YScIn2N4 (R-3m) / PBEsol0 / calculated band gap: 3.6 eV
Ge5Si3C2 (No. 160), (0001) biaxial strain, ε = -3% / GFN1-xTB (tight binding) / calculated band gap: 0.0 eV
HZO (No. 88), (001) biaxial strain, ε = +4.5% / PBE / calculated band gap: 3.8 eV
Te2SnO6 (No. 14) / PW91 / calculated band gap: 3.7 eV